1. Si2H6 adsorbed on Si-terminated Mo3Si(110) precovered with 7.4 Br per nm², A = 1.35 nm²: rev-vdW-DF2 Bader charge on the adsorbate (net) 0.00 e, adsorbate-induced work function change -0.01 eV, highest harmonic wavenumber of the adsorbate 2162 cm-1
2. Ru(CH3)Cp(CO)2 adsorbed on Ru(0001) precovered with 1.9 (Cp) per nm², 1.59 nm² cell: rev-vdW-DF2 Bader charge on the adsorbate (net) -1.13 e, adsorbate-induced work function change -0.20 eV, highest harmonic wavenumber of the adsorbate 3160 cm-1
3. Rh(hfac)(CO)2 adsorbed on Rh(111) precovered with 7.6 O per nm², 1.57 nm² cell, hfac: hexafluoroacetylacetonate: rev-vdW-DF2 (remark: the layer rearranges into a higher form than its reference, and a lower one may exist; the layer has a lower arrangement that the search missed; the search may have missed a lower arrangement of the layer) Bader charge on the adsorbate (net) -0.11 e, adsorbate-induced work function change -0.15 eV, highest harmonic wavenumber of the adsorbate 3141 cm-1
4. IrO(MeCp) adsorbed on Ir(100): rev-vdW-DF2 (remark: an adsorbate's ring lies on the surface, and has nearly left its metal) Bader charge on the adsorbate (net) -0.20 e, ΔΦ_ads at an area of 1.19 nm² per adsorbate -0.60 eV, highest harmonic wavenumber of the adsorbate 3042 cm-1